Q: What does PBEsol on rescaled r²SCAN geometries give for a free-standing 0.95 nm diameter [001] nanowire of TiSi2 (space group No. 63) (modeled as a periodic Ti6Si12 cell of 18 atoms) (remark: its moments gain little, and may vanish with more k-points)?
A: The density of states at the Fermi level is 0.494 states/(eV atom).